DFT results

Zn4ScNaN4(1 0 0) in P2/m, 17.3-Å-thick slab by PET-OMAD-S (machine-learned potential) => surface energy 0.7 J/m2
α-PbCsI3 by GLLB-SC => hole eff. mass (directional harmonic avg.) 0.170 m_0
Cd2SSe(11-20) in R-3m, 5.9-Å-thick slab by PBEsol => density of electronic states g(E) within roughly 0.2 eV on either side of the Fermi level 0.383 states/eV per atom
NbCo2Al in P4/mmm by MACE-MPA-0 (machine-learned potential) => lowest ω_opt(Γ) (< 0 if imaginary) 129.0 1/cm
HfCo2Si2 in I4/mmm by PBE => cell volume per atom 13 Å³ per atom
Li7Sn2 in Cmmm by PBE => density of electronic states g(E) within roughly 0.4 eV on either side of the Fermi level 0.177 states/eV per atom
MgS(10-10) in P6_3mc, 3.5-Å-thick slab by PBE => surface energy 0.7 J/m2
Li3PS2Se2 in Fmm2, neutral Se antisite on the S site (Se_{S}), 32 atoms per supercell, pure elements as reference by RPBE (remark: doubtful: it includes the strain energy of another functional's geometry) => energy of formation 0.4 eV
Ta2WMoS8 in Pmm2, neutral S vacancy (next to 2 Mo and 1 Ta), 24-atom cell, from the pure elements by MACE-MPA-0 (machine-learned potential) (remark: doubtful: it includes the strain energy of another functional's geometry) => energy of formation 2.3 eV
Sn2Ge5Si in R3m, neutral Ge-on-Sn antisite (next to 4 Ge), 32-atom cell, from the pure elements by PBEsol (remark: doubtful: it includes the strain energy of another functional's geometry) => energy of formation -0.1 eV
TiVO4 in Cmmm by PBE => lattice parameter along the a axis 6.518 Å, lattice constant b 6.578 Å, c-axis length 2.906 Å, mass per unit volume 4.340 g/cm^3, average nearest-neighbor distance 1.937 Å, closest atom–atom distance 1.928 Å
Ti3GaBe2(10-10) in P-3m1, 3.7-Å-thick slab by r2SCAN => vacuum work function 3.6 eV
InAlPAs in R3m, (11-20) surface, 8.2 Å film by PBE => IP 5.3 eV
NbNiSi in F-43m, (110) surface, 4.0 Å film by WC (remark: doubtful: it includes the strain energy of another functional's geometry) => surface energy 2.3 J/m2
Ta3ZrHf2N6(10-10) in P-62m, 9.2-Å-thick slab by PBE => vacuum work function 4.1 eV
hexagonal close-packed Re(11-20), 9.7-Å-thick slab by r²SCAN+SOC (remark: doubtful: it includes the strain energy of another functional's geometry) => surface energy 3.3 J/m2